Calculated properties

Formula  Space group  System  experimental value  Functional  Remark  Result
MgLaCuGa2  I-4m2  -  -  PET-OMAD-S (machine-learned potential)  -  formation energy -0.40 eV atom⁻¹
LaIr2Ga2(1 0 0) slab  P4/nmm  6.4 Å film  -  BLYP  -  electronic density of states near the Fermi level (within about 0.2 eV) 0.601 states/eV per atom
Sc2Ge2Se5  Cm  neutral Sc monovacancy (site 1 of 2), 36-atom cell  -  DFT-HSE06  -  calculated largest Eg near the Fermi energy 1.122 eV; calculated energy separation between the highest filled and lowest empty states 0.000 eV
Co2Pd2Ni5  C2/m  -  -  DFT-PBEsol  -  bulk modulus K 221 GPa
MgPt8  I4/mmm  -  -  SOGGA  -  electronic density of states near the Fermi level (within about 0.4 eV) 1.034 states/eV per atom
MgZr3  R-3m  -  -  EAM (force field)  -  volume 22.7 Å3/atom
A15 niobium-germanium  -  Sb on the Nb site, 1 in 24  -  SCAN+rVV10  doubtful: it includes the strain energy of another functional's geometry  energy of substitution 0.35 eV
BiIn2Sb3Te9  P1  -  -  r2SCAN+D3(BJ)  -  electronic density of states near the Fermi level (within about 0.4 eV) 0.154 states/eV per atom
Ti3AlC2  P63/mmc  -  -  r2SCAN+rVV10  -  electronic density of states near the Fermi level (within about 0.4 eV) 0.295 states/eV per atom
Pt2SSe3  -  neutral S vacancy (site 1 of 2) in a sheet, 36-atom cell, from the pure elements  -  DFT-r2SCAN  -  formation energy 2.11 eV
Cd2Zn2SSe3  Amm2  Hg on the Cd site, 1 in 8  -  DFT-r2SCAN  -  a 4.086 Å; b-axis lattice constant 8.230 Å; c-axis lattice parameter 11.81 Å; ⟨d⟩ from the doped site to its 4 NNs 2.634 Å; ΔV_atom/V_atom 0.143 %
NbSnPt2S8  C2/m  neutral Pt-on-S antisite (site 2 of 4), 24-atom cell  -  DFT-r2SCAN  doubtful: the average over energy may be far from the value at the Fermi level itself, and can even change the other way  electronic density of states near the Fermi level (within about 0.4 eV) 0.205 states/eV per atom
rock-salt NaCl  Fm-3m  (001) surface, 11.2 Å film  bulk NaCl (Fm-3m): band gap 8.97 eV  HSE06@PBE  -  calculated Eg^dir 6.381 eV
RuCoAl  F-43m  -  -  r2SCAN+rVV10  -  electronic density of states near the Fermi level (within about 0.4 eV) 0.613 states/eV per atom; spin polarization around the Fermi energy -38.12 %; maximum spin magnetic moment on a single atom 2.060 μ_B
ordered VW2.5Mo2.5  C2/m  neutral vanadium monovacancy, 36-atom cell  -  DFT-r2SCAN  -  electronic density of states near the Fermi level (within about 0.4 eV) 0.516 states/eV per atom
MnAsSe4  -  neutral Se-on-As antisite in a sheet, 36-atom cell  -  DFT-PBEsol  -  E_vac − EF 5.29 eV
HfTiCu  P4/nmm  -  -  DFT-r2SCAN  -  calculated band gap 0.00 eV
V2RhGa  I4/mmm  Zn substituting for Ga, 1 in 8  -  r2SCAN+SOC  -  electronic density of states near the Fermi level (within about 0.4 eV) 0.686 states/eV per atom
V2CrS6  C2/m  sheet, 1 layer  -  r2SCAN+D3(BJ)  -  E_vac − EF 6.01 eV
MgSn5Te6(0 1 0) slab  C2/m  13.2 Å film  -  HISS  -  conduction band minimum below the vacuum level 3.92 eV
CrAl2(0 0 1) slab  I4_1/amd  5.8 Å film  -  DFT-HSE06  doubtful  E_vac − EF 4.49 eV
ZrAg2In(1 1 0) slab  Fm-3m  9.5 Å film  -  rev-vdW-DF2  -  E_vac − EF 4.67 eV
CrNi6Sb  P4/mmm  neutral Ni monovacancy (next to 4 Cr and 8 Ni), 32-atom cell, from the pure elements  -  r2SCAN+rVV10  doubtful: it includes the strain energy of another functional's geometry  formation energy 2.09 eV
Co2B (dicobalt boride)  I4/mcm  P on the B site, 1 in 8  -  DFT-PBEsol  -  electronic density of states near the Fermi level (within about 0.4 eV) 1.076 states/eV per atom; spin polarization around the Fermi energy -44.82 %; total magnetic moment per cell 13.23 μ_B; maximum spin magnetic moment on a single atom 0.938 μ_B
Mg2Cd4SSe5  Pm  neutral Se monovacancy (site 5 of 5), 48-atom cell, from the pure elements  -  PET-MAD-S 1.6 (machine-learned potential)  -  formation energy 3.98 eV
AgCuTeO  P4/nmm  (100) surface, 11.3 Å film  -  DFT-r2SCAN  -  surface energy σ 0.12 J/m^2
Al3As2Sb(10-10) slab  P6_3mc  7.1 Å film  -  DFT-HSE06  -  ionization potential (IP) 5.23 eV
Li2CdSb  Fm-3m  -  -  DFT-PBEsol  -  electronic density of states near the Fermi level (within about 0.2 eV) 0.268 states/eV per atom
Pb2STe  C2/m  (001) surface, 7.2 Å film  -  HISS  -  calculated Eg^dir 0.727 eV
Ca2Pd2Bi  C2/c  -  -  vdW-DF  doubtful: it includes the strain energy of another functional's geometry  formation energy -0.77 eV atom⁻¹
Hf2TaNbGe2(1 0 0) slab  Immm  5.7 Å film  -  DFT-HSE06  -  calculated band gap 0.00 eV
AlHfNbO6  P42nm  -  -  GW (G0W0 from r2SCAN)  -  calculated band gap 4.16 eV